{"formula": "tetragonal ZnNi2O4", "sg": "I41/a", "xc": "DFT (r2SCAN)", "net spin moment [μB/atom]": 0.3}
{"formula": "hexagonal Co3Si2", "sg": "P-6m2", "case": "lattice fixed to that of Ru3Si2", "xc": "DFT-PBEsol", "net spin moment [μB/atom]": 0.5}
{"formula": "Sr2NiTeO6", "sg": "I4/m", "xc": "r²SCAN+rVV10", "remark": "not the ground state", "net spin moment [μB/atom]": 0.2}
{"formula": "FeCo3S8", "sg": "R-3", "case": "-2% biaxial strain in the (0001) plane", "xc": "HSEsol", "net spin moment [μB/atom]": 0.2}
{"formula": "tetragonal Sr2HfRuO6", "sg": "I4/m", "case": "ε_biax = -2% in the (100) plane", "xc": "DFT-PBEsol", "net spin moment [μB/atom]": 0.2}
{"formula": "double perovskite Ba2CoMoO6", "case": "ε_biax = +2% in the (001) plane", "xc": "SCAN", "net spin moment [μB/atom]": 0.3}
{"formula": "Ag5MnO4", "sg": "Pmn21", "xc": "PBE+U", "net spin moment [μB/atom]": 0.4}
{"formula": "tetragonal TiWCo2", "sg": "P4/mmm", "case": "lattice fixed to that of TiWRu2", "xc": "DFT-PBEsol", "net spin moment [μB/atom]": 0.2}
{"formula": "orthorhombic MnFe3Ge8", "sg": "C222", "xc": "DFT-PBEsol", "net spin moment [μB/atom]": 0.4}
{"formula": "TiVO3", "sg": "R3c", "case": "+1% biaxial strain in the (10-10) plane", "xc": "DFT-PBE", "net spin moment [μB/atom]": 0.0}
{"formula": "orthorhombic NbRuCoNi", "sg": "Pmmm", "xc": "DFT-PBE", "net spin moment [μB/atom]": 0.3}
{"formula": "NaNi2F6", "sg": "P42nm", "xc": "DFT (r2SCAN)", "net spin moment [μB/atom]": 0.0}